Calculated properties

* CdAs (Pbca), +1.6% biaxial strain in the (001) plane: DFT-r2SCAN theoretical lowest direct bandgap 0.636 eV
* BiSb (R3m): TPSS (remark: doubtful: the gap is so narrow that the bands may be crossed or inverted) theoretical lowest direct bandgap 0.412 eV
* Mg2CdZnO4 (Pm), +2.25% shear strain between [001] and [010]: DFT-PBEsol theoretical lowest direct bandgap 1.076 eV
* SrAl2ZrO6 (I-42m), at 10 GPa: DFT (LDA) theoretical lowest direct bandgap 2.808 eV